DFT-LDA predicts that orthorhombic Ga2 Sc1 V1 [Pmmm, orthorhombic] has a volume of 15 Å³ per atom.